Calculated properties

compound; case; method; remark; result
B2H6 on partially silylated alpha-cristobalite SiO2(101) with 2.4 OSiMe3 and 2.4 OH per nm²; coverage 0.61 × 10¹⁴ cm⁻², molecular state; r2SCAN+rVV10; one of several forms of this termination; "E_def,surf 0.02 eV; adsorbate deformation energy 0.00 eV; interaction term of the adsorption energy, with adsorbate and surface in their deformed geometries -0.34 eV; non-local van der Waals contribution to the adsorption energy -0.23 eV"
rutile (TiO2); F_{O}, charge 0, spin 1/2, about Cs symmetry, nucleus: Ti with 6 O at 1.88 to 2.01 Å, 2.84 Å from the atom with the most spin; PBEsol on HSE06 geometries; not checked against measurements; e²qQ/h of ⁴⁷Ti 23.8 MHz
amorphous In-Ga-Zn oxide (In:Ga:Zn = 4:2:3); O atom (neighbours Zn at 1.95 Å (which has 4 O), Zn at 1.97 Å (5 O), In at 2.29 Å (6 O), In at 2.52 Å (5 O)), defect-free, quenched sample 4, 1 eV broadening, energy scale calibrated to ZnO's measured peak; LAK with a full core hole on r2SCAN geometries; "not checked against measurements; a learned potential made the glass"; "O K-edge XAS peak cross-section (1st of 2 peaks) 0.87 Mb; X-ray absorption cross-section σ at the 2nd of 2 O K-edge peaks 0.85 Mb"
amorphous In-Ga oxide (In:Ga = 1:2); O atom (bonded to 1 In and 2 Ga at 1.83 to 2.13 Å), defect-free, quenched sample 2; LAK on r2SCAN geometries; "such values missed their lab check; a learned potential made the glass"; ¹⁷O quadrupole coupling C_Q (eQV_zz/h) 4.33 MHz
free-standing (101) slab of polar orthorhombic (Pca21) Hf0.5Zr0.5O2 with 6 cation layers; Ps along c, interleaved Hf and Zr atomic layers, each surface carrying 3 H2O and the positive one donating 1 H⁺ to the negative one, counts per 37 Å² cell; r2SCAN+rVV10; not checked against measurements; "average M–(μ_3-OH) bond length at the P+ surface 2.25 angstrom; avg. Bader partial charge of OH (bound to 3 cations, positive polar surface) -0.67 e"
coherent rutile TiO2/SnO2 multilayer with periodic (001) stacking; 1 and 1 cation planes in turn, stress-free, space group Cmm2; r2SCAN+rVV10; not checked against measurements; "O-projected weight of the valence band edge 1; Ti contribution to the conduction band minimum 0.73; Sn contribution to the conduction band minimum 0.14; O contribution to the conduction band minimum 0.13"
clean Si-Co-Si trilayer-terminated CoSi2(111); "N atom (in C8H24N4Ta; bonded to 2 C and Ta, and to Si of the surface) of reacted Ta(NMe2)5 (split into C8H24N4Ta (on Co and Si) and C2H6N (on Si)), θ = 0.91 nm⁻²"; PBEsol ΔSCF on r2SCAN+rVV10 geometries; "its lab check passed, but had no case like this; other products may be lower"; N 1s binding energy (referenced to the Fermi level, calibrated to one measured line) 398.93 eV
t-HfO2 (101) slab in vacuum (P42/nmc, 6 cation layers); indexed on a 3.6 × 3.6 × 5.2 Å cell, bare, doped with 2 N for O and 1 O vacancy per 45 Å² cell, dopants in the outermost cation layer; r2SCAN on r2SCAN+rVV10 geometries; "the same calculation in r2SCAN+rVV10 missed its lab check; the doped film is only metastable; the doped film is only metastable with the dopants in the middle"; energy change on dopant segregation from the middle of the slab (negative if energetically preferred) -0.321 eV per N